DFT results

crystal; symmetry; theory; cell volume per atom [A^3/atom]
GeSeS; I212121, no. 24; r2SCAN meta-GGA; 26.3